Simulation summary

1. BaU2O7 in I4/mmm: r2SCAN meta-GGA density 8.12 g/cc, cohesive energy of the solid 6.52 eV/atom
2. Na2CoS2 in Ibam: r²SCAN+rVV10 density 2.83 g/cc, energy relative to competing phases 3 meV atom⁻¹, cohesive energy of the solid 3.65 eV/atom
3. MgAs2Br2 in P-3m1: r²SCAN+rVV10 density 4.22 g/cc, energy relative to competing phases 29 meV atom⁻¹, cohesive energy of the solid 3.18 eV/atom
4. mercurous oxide (Hg2O) in P2/c: r²SCAN+rVV10 density 12.50 g/cc, energy relative to competing phases 21 meV atom⁻¹, cohesive energy of the solid 1.72 eV/atom, DOS at the Fermi level 0.02 per eV per atom
5. LaLuS3 in Cmcm: r²SCAN+rVV10 density 5.83 g/cc, energy relative to competing phases -18 meV atom⁻¹, cohesive energy of the solid 6.08 eV/atom
6. Cu2BeZn in P4/mmm: r2SCAN meta-GGA density 7.62 g/cc, energy relative to competing phases 8 meV atom⁻¹, cohesive energy of the solid 3.37 eV/atom, DOS at the Fermi level 0.24 per eV per atom
7. wurtzite mercuric sulfide in P63mc: r2SCAN meta-GGA density 7.38 g/cc, energy relative to competing phases 22 meV atom⁻¹, DOS at the Fermi level 0.00 per eV per atom [observed: HgS (cinnabar, P3121): density 8.187 g/cm³ (298 K, X-ray density)]
8. RbNi4O8 in C2/m: r²SCAN+rVV10 density 4.09 g/cc, energy relative to competing phases 1 meV atom⁻¹, cohesive energy of the solid 4.49 eV/atom, DOS at the Fermi level 0.15 per eV per atom
9. sodium bisulfide (NaHS) in P213: r2SCAN meta-GGA density 1.81 g/cc, energy relative to competing phases 22 meV atom⁻¹, cohesive energy of the solid 2.91 eV/atom [observed: NaHS (R-3m): density 1.79 g/cm³ (given as specific gravity)]
10. ζ-V4C3: r2SCAN meta-GGA density 5.86 g/cc, energy relative to competing phases 58 meV atom⁻¹, cohesive energy of the solid 6.51 eV/atom, DOS at the Fermi level 0.42 per eV per atom
11. AgVF7 in Cmcm: r²SCAN+U density 3.32 g/cc
12. SrCu2Te2 in P-3m1: r2SCAN meta-GGA density 6.12 g/cc, energy relative to competing phases 87 meV atom⁻¹, cohesive energy of the solid 3.59 eV/atom
13. PtVO4 in I41md: PBE+U density 8.06 g/cc
14. Zr5GeSb3 in Cmcm: r2SCAN meta-GGA density 7.66 g/cc, energy relative to competing phases 117 meV atom⁻¹, cohesive energy of the solid 5.22 eV/atom, DOS at the Fermi level 0.56 per eV per atom
15. CsMg3HgBi3 in Pmm2: r²SCAN+rVV10 density 6.52 g/cc, cohesive energy of the solid 2.20 eV/atom
16. rhombohedral germanium monotelluride: r²SCAN+rVV10 density 6.12 g/cc, cohesive energy of the solid 3.33 eV/atom [observed: density 6.18 g/cm³ (rhombohedral, 300 K), cohesive energy 3.05 eV per atom (heats of formation)]
17. UPdSb in P63mc: r2SCAN meta-GGA density 10.96 g/cc, energy relative to competing phases -50 meV atom⁻¹, cohesive energy of the solid 4.81 eV/atom, DOS at the Fermi level 0.22 per eV per atom
18. YZn9 in P6/mmm, no spin: r2SCAN meta-GGA density 7.13 g/cc, cohesive energy of the solid 1.86 eV/atom, DOS at the Fermi level 0.37 per eV per atom
19. Li2CdGeSe4 in Pmn21: r2SCAN meta-GGA density 4.32 g/cc, energy relative to competing phases -22 meV atom⁻¹, cohesive energy of the solid 3.17 eV/atom [observed: Li2CdGeSe4 (orthorhombic): density 4.357 g/cm³ (calculated from X-ray cell)]
20. YCo5P3 in Pnma: r2SCAN meta-GGA density 7.30 g/cc, energy relative to competing phases -8 meV atom⁻¹, cohesive energy of the solid 4.98 eV/atom, DOS at the Fermi level 0.38 per eV per atom
21. Y2ZrO2S2 in P63/mmc: r2SCAN meta-GGA density 5.10 g/cc
22. La4Co2O9 in P2: r²SCAN+U density 7.02 g/cc, energy relative to competing phases 76 meV atom⁻¹
23. Be2(SO4)F2 in I-42d: r2SCAN meta-GGA density 2.37 g/cc, cohesive energy of the solid 5.11 eV/atom
24. MgBe5P4 in P-4m2: r2SCAN meta-GGA density 2.20 g/cc, energy relative to competing phases 167 meV atom⁻¹, cohesive energy of the solid 3.71 eV/atom